Simulation summary

clean Ta(100) surface, recoil ejection of Ta from the surface, outermost Ta atom (9 Ta–Ta bonds to the surface) given a recoil energy of 9.841 eV along the outward normal, 0.87 nm² cell, 0 K, single trajectory by r2SCAN molecular dynamics -> strongest attractive force pulling the tantalum atom back towards the surface 3.87 eV/Å, upward shift of the tantalum atom where the force is largest 0.61 angstrom, trajectory angle to the surface normal upon detachment of the tantalum 1 degrees, parallel kinetic energy E_∥ of Ta on clearing the surface 0.00 eV, E_k(slab) when the Ta gets clear of the surface 0.22 eV, maximum substrate atom displacement at the moment of Ta escape 0.31 angstrom